First-principles data

compound & space group & case & method & remark & result \\
\hline
Mo$_{3}$V & Immm, #71 & - & DFT (PBEsol) & - & min. optical phonon freq. at Γ (imag. as negative) 188.2 cm^-1; electron-phonon coupling parameter 0.258; electronic mean free path ℓ at 300 K 17.35 nm \\
Pd5Al & C2/m & on the lattice of Pd5Sn & PET-MAD-S 1.6 (machine-learned potential) & - & min. optical phonon freq. at Γ (imag. as negative) 42.57 cm^-1 \\
Cr$_{2}$Mn & Cmcm, #63 & (010) in-plane biaxial strain of -1.6% & r2SCAN meta-GGA & - & min. optical phonon freq. at Γ (imag. as negative) 151.7 cm^-1 \\
CuIn$_{4}$Ni & P4/mmm, #123 & at p = 3 GPa & r2SCAN meta-GGA & - & min. optical phonon freq. at Γ (imag. as negative) 79.30 cm^-1 \\
Ba$_{3}$Bi$_{4}$Cu$_{2}$Mg$_{2}$ & P$\bar{3}$m1, #164 & - & DFT (PBEsol) & - & min. optical phonon freq. at Γ (imag. as negative) 32.42 cm^-1 \\
ordered AlAs$_{0.2}$Sb$_{0.8}$ & Imm2, #44 & - & PET-OMAD-S+D3(BJ) (machine-learned potential) & - & min. optical phonon freq. at Γ (imag. as negative) 50.68 cm^-1; direction-averaged lattice contribution to the thermal conductivity at 300 K 22.83 W/mK; isotropic average of the lattice thermal conductivity tensor at 300 K in the absence of isotopic disorder 23.12 W/mK \\
Ta$_{2}$CrFe & Fm$\bar{3}$m, cubic & +1% (001) biaxial strain & r2SCAN meta-GGA & - & min. optical phonon freq. at Γ (imag. as negative) 166.3 cm^-1 \\
BGa$_{3}$InP$_{5}$ & R3m, #160 & - & MACE-MPA-0 (machine-learned potential) & - & min. optical phonon freq. at Γ (imag. as negative) 47.06 cm^-1 \\
C$_{4}$HfSn$_{2}$Ti & P3m1, #156 & - & DFT (PBEsol) & - & min. optical phonon freq. at Γ (imag. as negative) 59.17 cm^-1 \\
CdTe$_{3}$Zn$_{2}$ & Cmc2$_{1}$, #36 & - & r2SCAN meta-GGA & - & min. optical phonon freq. at Γ (imag. as negative) 36.35 cm^-1 \\
FeRh$_{2}$Ta & P4/mmm, #123 & - & HISS & doubtful: it relaxed to a cell whose proportions differ from the given one's by over 8% & min. optical phonon freq. at Γ (imag. as negative) 126.8 cm^-1 \\
CrGa2O4 & P-3m1 & - & rVV10 & - & min. optical phonon freq. at Γ (imag. as negative) 68.85 cm^-1 \\
rock-salt InAs & Fm-3m & +2% biaxial strain in the (001) plane, other dimensions held & DFT (PBEsol) & - & min. optical phonon freq. at Γ (imag. as negative) 94.47 cm^-1 \\
Rh2ZnAl & Fm-3m & -1% uniaxial strain along [001] & DFT (PBEsol) & - & min. optical phonon freq. at Γ (imag. as negative) 198.7 cm^-1 \\
As$_{2}$Ca$_{3}$ & P$\bar{3}$m1, #164 & - & DFT (PBEsol) & - & min. optical phonon freq. at Γ (imag. as negative) 105.3 cm^-1 \\
Cd$_{2}$S$_{2}$Te$_{3}$Zn$_{3}$ & R3m, #160 & at p = 0.5 GPa & DFT (PBEsol) & - & min. optical phonon freq. at Γ (imag. as negative) 23.97 cm^-1 \\
Te$_{2}$Zr & R$\bar{3}$m, #166 & - & r²SCAN+D3(BJ) & - & min. optical phonon freq. at Γ (imag. as negative) 15.42 cm^-1 \\
ordered MgSe$_{0.5}$Te$_{0.5}$ & P4/mmm, #123 & - & DFT (PBEsol) & - & min. optical phonon freq. at Γ (imag. as negative) 39.16 cm^-1 \\
CInMoTi & P6$_{3}$mc, #186 & - & PET-OMat-S (machine-learned potential) & - & min. optical phonon freq. at Γ (imag. as negative) 62.63 cm^-1 \\
CrIrTa$_{2}$ & P4/mmm, #123 & - & MACE-MPA-0 (machine-learned potential) & - & min. optical phonon freq. at Γ (imag. as negative) 84.97 cm^-1 \\
Al$_{4}$NP$_{3}$ & R3m, #160 & - & DFT (PBEsol) & - & min. optical phonon freq. at Γ (imag. as negative) 78.11 cm^-1 \\
FePdPtTa & I$\bar{4}$m2, #119 & (001) in-plane biaxial strain of -2% & r2SCAN meta-GGA & - & min. optical phonon freq. at Γ (imag. as negative) 121.8 cm^-1 \\
AuFe$_{4}$Hf & F$\bar{4}$3m, #216 & - & HSE06 hybrid DFT & - & min. optical phonon freq. at Γ (imag. as negative) 97.97 cm^-1 \\
Ta$_{2}$Zr$_{5}$ & I4/mmm, #139 & - & PET-MAD-S 1.6 (machine-learned potential) & - & min. optical phonon freq. at Γ (imag. as negative) 50.94 cm^-1 \\